Simulation summary

1. ZrHfO4 (Pc), W–Mg defect pair (W_Hf–Mg_Hf), polar orthorhombic phase, Hf and Zr in alternate (001) planes, charge -1, spin 1/2, about C1 symmetry, nucleus: O with 2 Zr at 2.13 to 2.22 Å, 1 W at 2.15 Å and 1 Mg at 2.16 Å, 2.15 Å from the atom with the most spin: r2SCAN on HSE06 geometries net spin on the atom (in its Voronoi cell) 0.033 electrons
2. cation-codoped polar orthorhombic Hf0.5Zr0.5O2 containing Ge (6.25% of cation sites) and Ce (6.25% of cation sites), zero external stress, one Hf14Zr14Ge2Ce2O64 SQS supercell, one domain, index 1 for the long axis and 3 for the polar axis, pointing along P relative to fluorite: r²SCAN (remark: not checked against measurements) elastic constant C44 73 GPa, elastic constant C55 50 GPa, elastic constant C66 90 GPa
3. cubic AlMo3 (Pm-3n), Ni-on-Mo substitution: PBEsol on r2SCAN geometries (remark: not checked against measurements) solution energy (against bulk Ni and bulk Mo) 1.15 eV
4. orthorhombic IrSi (Pnma), Li-on-Ir substitution, Δμ_i ≤ 0 and vacancy E_f ≥ 0 as the only bounds on the rich limits, no limits from other compounds: PBEsol on r2SCAN geometries (remark: not checked against measurements) solution energy (Ir-rich, Li from bulk Li) 0.52 eV, solution energy (Si-rich, Li from bulk Li) -0.94 eV
5. Mg_6 on bare β-Mo2N-type tetragonal W2N(001), adsorbed without reacting with the surface: RPBE (remark: the same calculation in r2SCAN+rVV10 missed its lab check; a larger cell may hold a lower, longer shape; the surface is metastable, as it has a lower form) energy of the heaped or upright form less the flat-lying form 0.93 eV
6. indium gallium oxide (amorphous, 3 In per 1 Ga), In atom (neighbours O at 2.02, 2.14, 2.19, 2.22 and 2.26 Å; nearest metal In at 3.18 Å), pristine structure from quench run 6: r2SCAN ΔSCF (remark: not checked against measurements; a learned potential made the glass) core-level In 3d binding-energy shift (relative to its element's mean in the defect-free film) 0.33 eV
7. ZrSi2 (Cmcm), Li migration by the vacancy mechanism, on Si's site, paired with a vacancy of Si, axes c < a < b: PBEsol on r2SCAN geometries (remark: the same calculation in r2SCAN missed its lab check) activation energy of diffusion at a fixed vacancy concentration 1.33 eV
8. ZrO2(-111) (monoclinic, clean surface), Cl atom (bonded to Al, and to Zr of the surface; one of 2 alike) of intact adsorbed AlCl3, coverage = 0.75/nm2: HSE06 ΔSCF on r2SCAN+rVV10 geometries (remark: not checked against measurements; at best metastable, as a reacted form is lower) core-level Cl 2p3/2 binding-energy shift (relative to Cl bonded to Al in gaseous AlCl3) -2.06 eV
9. Si-C bond breaking by acid hydrolysis (H3O⁺, aqueous) in the Si(OH)3-CH3 cluster model of a low-dielectric-constant organosilicate, extra explicit H2O: 2, etchant: 1 mol/L, mechanism: dissociative: DLPNO-CCSD(T)/CBS//B3LYP-D4 plus ωB97M-V/SMD solvation (remark: this method missed its lab check; probably too high, as the hydronium must stay beside the bond) Gibbs energy of the reactant complex relative to the separated reactants (25 °C) 25.0 kJ/mol, Gibbs energy of the first transition state relative to the separated reactants (Si-C breaks and H transfer, 25 °C) 170.8 kJ/mol, Gibbs energy of the first intermediate relative to the separated reactants (with the bond broken and nothing in its place, 25 °C) 129.5 kJ/mol, Gibbs energy of the second intermediate relative to the separated reactants (with the bond broken and nothing in its place, 25 °C) 142.4 kJ/mol, Gibbs energy of the third transition state relative to the separated reactants (Si-O forms and 2 H transfers, 25 °C) 150.3 kJ/mol, Gibbs energy of the product complex relative to the separated reactants (25 °C) -55.0 kJ/mol
10. a bilayer of GaSe-type In2SeTe (Se-In-In-Te from the bottom) in AbbA CaaC stacking, sites lettered from the bottom, anions in capitals: r2SCAN+rVV10 (remark: not checked against measurements) valence band maximum relative to the vacuum above (at 0.15 of the way from Γ to K) -5.355 eV, share of the valence band maximum on layer 1 from the bottom 60 %, share of the valence band maximum on layer 2 from the bottom 40 %, conduction band minimum relative to the vacuum above (at Γ) -4.135 eV, share of the conduction band minimum on layer 1 from the bottom 35 %, share of the conduction band minimum on layer 2 from the bottom 65 %
11. anatase TiO2, Mg-on-Ti substitution, overall spin moment 2 μB when the defect charge is +2, 1 μB when it is +1: HISS (remark: the same atoms are lower as another defect; from an extrapolated curve; such values missed their lab check) relaxation energy (charge +2, from the geometry of charge +1) 1.50 eV, Huang Rhys factor (charge +2, from the geometry of charge +1) 31
12. clean Si(001)-2×1, band of the antisymmetric Si-C stretch of C bonded to four Si (mixed with the rock of SiH3 bonded to C; one mode per cell) at the reacting site after the step SiH4(g) → SiH3* + H* (at the two atoms of one dimer (bare Si and bare C)), 2.4 nm² cell: rev-vdW-DF2 (remark: another conformer than in r2SCAN+rVV10; the product may have lower forms) mean length of the stretching bonds 1.951 Å
13. ferroelectric orthorhombic HfO2, vacancy–Si defect pair (v_O–Si_Hf), charge +1, spin 1/2, on the O site with 4 Hf at a mean 2.18 Å, about C1 symmetry, nucleus: O with 4 Hf at 2.12 to 2.32 Å, 4.11 Å from the atom with the most spin: HSE (remark: the electron may be partly the host's own) principal ¹⁷O hyperfine value (smallest in size) -3.92 MHz, principal ¹⁷O hyperfine value (middle in size) -4.11 MHz, principal ¹⁷O hyperfine value (largest in size) -12.5 MHz, core-polarization part of the isotropic ¹⁷O hyperfine coupling 1.50 MHz
14. the gas-phase protolysis SiHCl2F + HF → SiHClF2 + HCl: transition-state theory with Eckart tunneling on CCSD(T)//ωB97X-D3(BJ) (remark: the same calculation in ωB97M-V missed its lab check on rates) log10 of the rate constant in cm³ molecule⁻¹ s⁻¹ (100 °C, high-pressure limit) -29.3, log10 of the rate constant in cm³ molecule⁻¹ s⁻¹ (200 °C, high-pressure limit) -25.9, log10 of the rate constant in cm³ molecule⁻¹ s⁻¹ (300 °C, high-pressure limit) -23.7, log10 of the rate constant in cm³ molecule⁻¹ s⁻¹ (400 °C, high-pressure limit) -22.1
15. non-polar orthorhombic (Pbcn) Hf0.5Zr0.5O2 with S on 6.25% of the anion sites, fully relaxed Hf16Zr16O60S4 supercell, one special quasi-random structure: GGA-PBEsol (remark: not checked against measurements) energy relative to the polar Pca21 phase 40.1 meV per formula unit
16. gaseous Rh(NH3), name: amminerhodium: ωB97M-V//ωB97X-D3(BJ) (remark: not checked against measurements) adiabatic electron affinity (the anion is in loosely held pieces) 0.18 eV, anion vertical detachment energy (the anion is in loosely held pieces) 1.18 eV
17. wurtzite AlN (P63mc), Mo-on-Al substitution, charge -1, spin 2, about C1 symmetry, nucleus: Al with 4 N at 1.82 to 1.90 Å, 3.19 Å from the atom with the most spin: DD-PBE0 on HSE06 geometries (remark: the isotropic part lacks core polarization) isotropic ²⁷Al hyperfine coupling a 7.08 MHz, axial ²⁷Al hyperfine coupling b (A∥ = a + 2b) -0.49 MHz
18. N diffusion along the coincidence interface of Rh(111) with TiN(001), 16:11 coincidence cell, rotation angle 4.3°, TiN strained by 2.4% and -0.8%: RPBE (remark: the same calculation in r2SCAN missed its lab check; an idealized interface) activation energy including any defect formation (along [-101]) 1.10 eV, activation energy including any defect formation (along [1-21]) 1.10 eV, activation energy in the easiest direction minus the bulk's -0.03 eV, activation energy in the easiest direction minus the bulk's, plus the segregation energy -1.18 eV
19. amorphous In-Ga-Zn oxide (In:Ga:Zn = 4:2:3), 15 O atoms (those within 4 Å of the defect) at an O vacancy holding two H (charge 0; as two H on metals; the missing O was bonded to 1 In, 1 Ga and 2 Zn; nearest metals Ga at 1.6 Å, Zn at 1.9 Å, In at 2.5 Å, Zn at 2.7 Å and Zn at 3.4 Å): r²SCAN (remark: not checked against measurements; a learned potential made the glass) mean initial-state O 1s binding-energy shift (relative to the same atoms without the defect) -0.15 eV
20. tetragonal Al3Ru2 (I4/mmm), migration of the Br interstitial, along the fastest diffusion direction, in the (001) plane: r2SCAN+rVV10 + harmonic transition-state theory on rescaled r2SCAN geometries and vibrations (remark: not checked against measurements; the small cell strains the interstitial, raising its energy; the small cell strains the saddle, raising its energy; most of the impurity would be trapped at vacancies, so a measured diffusivity would be lower; reaching this path from the most stable site may cost more) log10 of the diffusivity in m²/s (100 °C) -35.6, log10 of the diffusivity in m²/s (400 °C) -22.4, log10 of the diffusivity in m²/s (800 °C) -16.4, activation energy of diffusion (Arrhenius slope at 400 °C) 2.18 eV, log10 of the diffusion prefactor D0 in m²/s (400 °C) -6.1
21. cubic AlRh (Pm-3m), vacancy-mediated Os diffusion, substitutional on the Rh site, paired with V_Rh: r²SCAN Bader charge of Os (at the transition state) -2.16 e, magnetic moment of Os (at the transition state) 0 μB, relaxation volume (at the transition state) 2.4 Å³, shortest Os-Al distance (at the transition state) 2.36 Å
22. Rh(C2H4)2(acetylacetonate) adsorbed on the Rh(111) surface pre-covered by 10.2 Si atoms per nm², 1.57 nm² cell, acac: acetylacetonate: rev-vdW-DF2 (remark: the surface itself rearranges; a bond is so stretched that an adsorbate may be little more than its pieces; an adsorbed state may be short-lived) net Bader charge on the adsorbate -2.31 e, work function change on adsorption -0.80 eV, highest harmonic wavenumber of the adsorbate 3125 cm-1
23. SiH3Cl* dissociation into SiH2Cl* and H* on the Si-terminated (112) surface of tetragonal MoSi2 with 6.5 preadsorbed Br atoms per nm², 1.24 nm² surface supercell: RPBE//rev-vdW-DF2 (remark: the layer has a lower arrangement that the search missed; the barrier may be too high, as the path starts above the reactants' lowest state; the surface itself rearranges; the layer rearranges into a higher form than its reference, and a lower one may exist) energy of the transition state relative to the gas-phase reactant 1.98 eV
24. near-interface Ge dangling-bond defect backed by one Ge and two O in GeO2 on Ge(001) (model 2), 1.1 Å into the amorphous GeO2 from interface 1, total charge 0, reaction: Ge-H + H2O → Ge-OH + H2: HSE (remark: one path at one site in one model; an end point may not be fully relaxed; not checked against measurements) energy of the initial state relative to the neutral passivated site alone and H2O in the gas 0.09 eV